DFT results

1. YHg3 (P63/mmc): r2SCAN average QTAIM atomic volume of Y 16.1 Å3, average QTAIM atomic volume of Hg 25.8 Å3